DFT results

| Compound | Symmetry | System | Method | Result |
|---|---|---|---|---|
| ordered Sn1.5Si0.5C | P1, #1 | - | PBEsol | density of states within about 0.4 eV of the Fermi level 0.205 states/eV per atom |
| ordered AlP0.2As0.8 | Imm2, #44 | - | PET-MAD-S 1.6 (machine-learned potential) | elastic Debye temperature 406.0 K |
| zirconium tin sulfide (ZrSnS4) | C2/m, #12 | sheet, 2-layer | LDA | hole mass (harmonic mean over directions) 0.586 m_e |
| Ti5Al11 | P4mm | Zn substituting for Al (site 7 of 7), 1 in 22 | PBEsol | density of states within about 0.4 eV of the Fermi level 0.487 states/eV per atom |